DFT results

rhombohedral Cd4ZnSTe4 (No. 160)
functional: PBEsol
formation enthalpy: -0.4 eV atom⁻¹